First-principles data

| Formula | Space group | System | Method | Remark | Result |
|---|---|---|---|---|---|
| MnFeNi6 | P4/mmm | +3.6% uniaxial strain along [001], other dimensions held | PBE | - | average DOS within approximately ±0.2 eV of the Fermi level 0.740 states/eV per atom; degree of spin polarisation around EF -45.67 %; largest single-site spin moment (m_max) 3.401 μB; strain energy 11.42 meV per atom; uniaxial stress (tension positive) 8.710 GPa |
| TiCoSi | P-62m | - | SCAN | - | average DOS within approximately ±0.2 eV of the Fermi level 0.643 states/eV per atom |
| ZrTa2C3 | P-3m1 | +2.4% uniaxial strain along [0001], other dimensions held | r²SCAN+SOC | - | average DOS within approximately ±0.2 eV of the Fermi level 0.286 states/eV per atom; strain energy 11.13 meV per atom; uniaxial stress (tension positive) 12.61 GPa |
| Mn2Cu3 | C2/m | - | TPSS | - | average DOS within approximately ±0.2 eV of the Fermi level 0.678 states/eV per atom; degree of spin polarisation around EF -37.16 %; largest single-site spin moment (m_max) 3.147 μB |
| RuWO5 | I4mm | - | PBEsol | - | average DOS within approximately ±0.2 eV of the Fermi level 0.589 states/eV per atom; degree of spin polarisation around EF -8.61 %; largest single-site spin moment (m_max) 0.404 μB |
| InSbPAs | Pmm2 | +0.75% biaxial strain in the (010) plane | PBEsol | - | average DOS within approximately ±0.2 eV of the Fermi level 0.270 states/eV per atom; strain energy 0.654 meV per atom; average in-plane normal stress (+ tensile, − compressive) 0.579 GPa |
| Mn4Ga3Al | Pmmm | - | rSCAN | - | average DOS within approximately ±0.2 eV of the Fermi level 0.427 states/eV per atom; degree of spin polarisation around EF -39.47 %; largest single-site spin moment (m_max) 2.780 μB |
| AgY2Ge2 | P4/mbm | - | PBE | - | average DOS within approximately ±0.2 eV of the Fermi level 0.512 states/eV per atom |
| MnWF6 | R-3 | -0.8% biaxial strain in the (0001) plane | PBE | - | average DOS within approximately ±0.2 eV of the Fermi level 0.825 states/eV per atom; degree of spin polarisation around EF -100 %; largest single-site spin moment (m_max) 4.517 μB |
| Ba2FeSnO6 | Fm-3m | - | PBEsol | doubtful | average DOS within approximately ±0.2 eV of the Fermi level 0.175 states/eV per atom; degree of spin polarisation around EF 60.61 % |
| CrS2 | P-3m1 | - | SCAN | - | average DOS within approximately ±0.2 eV of the Fermi level 0.487 states/eV per atom; average band velocity magnitude at EF 4.131 10⁵ m/s; degree of spin polarisation around EF 65.18 %; largest single-site spin moment (m_max) 2.639 μB |
| Nb2ZrTi2N5 | Cm | on the lattice of Hf2ZrTi2N5 | PBE | - | average DOS within approximately ±0.2 eV of the Fermi level 0.424 states/eV per atom |
| FeB-type HfSi | Pnma | -3% biaxial strain in the (001) plane, other dimensions held | PBEsol | - | average DOS within approximately ±0.2 eV of the Fermi level 0.237 states/eV per atom |
| AlW3Mo4 | P2 | +3.6% shear strain between [010] and [100] | r²SCAN+rVV10 | - | average DOS within approximately ±0.2 eV of the Fermi level 0.514 states/eV per atom |
| Mo2Fe2N | P4/mmm | - | r2SCAN | - | average DOS within approximately ±0.2 eV of the Fermi level 0.830 states/eV per atom; degree of spin polarisation around EF 1.53 %; largest single-site spin moment (m_max) 1.688 μB |
| MoReS4 | - | 2D slab, +2% biaxial strain in its plane | WC | - | average DOS within approximately ±0.2 eV of the Fermi level 0.580 states/eV per atom |
| HfZr2VN4 | Pmm2 | on the lattice of HfZr2TiN4 | PBEsol | - | average DOS within approximately ±0.2 eV of the Fermi level 0.445 states/eV per atom; degree of spin polarisation around EF 18.84 %; largest single-site spin moment (m_max) 1.158 μB |
| NiCu3 | P4/mmm | - | r2SCAN | - | average DOS within approximately ±0.2 eV of the Fermi level 0.505 states/eV per atom; average band velocity magnitude at EF 5.516 10⁵ m/s |
| Pt3NiGeSi3 | Pm | - | PBEsol | - | average DOS within approximately ±0.2 eV of the Fermi level 0.280 states/eV per atom |
| Ti3Co3GeSi2 | P-62m | - | PBE | - | average DOS within approximately ±0.2 eV of the Fermi level 0.769 states/eV per atom; degree of spin polarisation around EF 1.63 %; largest single-site spin moment (m_max) 0.061 μB |
| VNbC2 | P4/mmm | - | LDA+SOC | - | average DOS within approximately ±0.2 eV of the Fermi level 0.524 states/eV per atom; average band velocity magnitude at EF 4.971 10⁵ m/s |
| MnCoAsCl | P3m1 | at 4 GPa | PBE | - | average DOS within approximately ±0.2 eV of the Fermi level 0.667 states/eV per atom; average band velocity magnitude at EF 2.358 10⁵ m/s; degree of spin polarisation around EF -20.81 %; largest single-site spin moment (m_max) 2.698 μB |
| Pd | - | +1% uniaxial strain along [111] | RPBE | - | average DOS within approximately ±0.2 eV of the Fermi level 2.307 states/eV per atom; average band velocity magnitude at EF 2.585 10⁵ m/s; strain energy 0.775 meV per atom; uniaxial stress (tension positive) 1.487 GPa |
| CrB-type VB | Cmcm | - | WC | - | average DOS within approximately ±0.2 eV of the Fermi level 0.305 states/eV per atom; average band velocity magnitude at EF 3.904 10⁵ m/s |